DFT results

NiPtGeSi (P21/m)
functional: r2SCAN
mass density: 10.35 g cm⁻³
signed distance to the hull of all other phases (positive above): 6 meV atom⁻¹
atomization energy per atom: 5.21 eV/atom
DOS at the Fermi level: 0.32 per eV per atom

Ta$_{3}$NbNi$_{12}$ intermetallic (P4/mmm, #123)
functional: r2SCAN
formation enthalpy: -0.32 eV/atom

Na$_{3}$Sr$_{2}$SbO$_{6}$(010) surface (Fddd, #70)
functional: r2SCAN
ionization potential (IP): 4.09 eV

ReRuAlSi2 (I4mm)
functional: PBEsol
formation enthalpy: -0.62 eV/atom

diopside (CaMgSi2O6) (C2/c), gap: HSE06, wavelength: 589, thickness: 500
functional: r2SCAN+rVV10 with independent particles and HSE06's gap, where absorption reaches 1 per μm
threshold energy hν for an absorption coefficient of 1 per micron: 7.20 eV

RbBa2Sr2BiCu2O8 (P-1)
functional: r2SCAN
G: 33 GPa
modulus of elasticity: 82 GPa

Ti3Ir4Al (I4/mmm)
functional: r2SCAN
G: 108 GPa
modulus of elasticity: 283 GPa

Ca$_{2}$AuBi intermetallic (P2$_{1}$/m, #11)
functional: r2SCAN
G: 27 GPa
modulus of elasticity: 66 GPa

YWSbO$_{6}$ (P2$_{1}$2$_{1}$2$_{1}$, #19)
functional: HSE06
formation enthalpy: -2.37 eV/atom

AuHf23O48 (Imm2)
functional: HSE06
computed band gap: 2.62 eV

A15 Mo$_{3}$Ga(100) surface, slab: large
functional: RPBE
adsorption energy of atomic nitrogen at the GGA-RPBE level: -1.35 eV
adsorption energy of atomic oxygen at the GGA-RPBE level: -1.36 eV
nitrogen adsorption energy minus oxygen adsorption energy calculated with the RPBE functional: 0.01 eV

AlNbTe$_{2}$Br$_{5}$ (C2/m, #12)
functional: HSE06
computed lowest direct bandgap: 1.37 eV
computed E$_{g}$ (with SOC): 1.33 eV

AcWO4Cl (P21/c), start: r²SCAN
functional: G0W0 from r2SCAN
lowest direct QP gap from one-shot GW starting from r2SCAN: 6.32 eV
difference between the direct and fundamental band gaps (G0W0 from r2SCAN): 0.03 eV

Ag$_{2}$In$_{8}$As$_{7}$Te$_{3}$ (Cm, #8)
functional: r2SCAN
bulk elastic modulus: 51 GPa

NaCaHO (Cm)
functional: derived from HSE06, and from the study of self-trapping (r2SCAN+rVV10, with the carrier's self-interaction removed), with any spin-orbit correction
computed bandgap with any SOC correction, minus the depth of the hole polaron level: 3.17 eV

Ti$_{2}$Si$_{3}$Se (Cmcm, #63)
functional: r2SCAN+rVV10
bulk elastic modulus: 124 GPa

calcium aluminum thorium oxide (CaAl$_{2}$ThO$_{6}$) (Pmn2$_{1}$, #31)
functional: r2SCAN
hole self-trapping energy: 0.52 eV
self-trapped hole level depth: 1.49 eV

cesium phosphide (Cs$_{3}$P$_{7}$) (Cm, #8)
functional: r2SCAN
atomic volume: 35.6 Å^3/atom

LiHfPtGa intermetallic (F$\bar{4}$3m, #216)
functional: r2SCAN+rVV10
formation enthalpy: -0.88 eV/atom

barium europium rhenium oxide (Ba$_{2}$EuReO$_{6}$) (Fm$\bar{3}$m, #225)
functional: r2SCAN
net magnetization: 0.80 μ_B/atom

Ta$_{12}$Sb$_{3}$Se$_{2}$ (Cmmm, #65)
functional: r2SCAN
remark: the magnetic order is undecided
net magnetization: 0.00 μ_B/atom

La$_{8}$Ta$_{7}$SiO$_{31}$F (P1, #1)
functional: r2SCANh
computed band gap: 4.57 eV

copper tungsten oxide (Cu$_{2}$WO$_{4}$) (Cmc2$_{1}$, #36)
functional: r2SCAN+U
net magnetization: 0.00 μ_B/atom

HfZrSe2S2 (P3m1)
functional: r2SCAN+rVV10
bulk elastic modulus: 36 GPa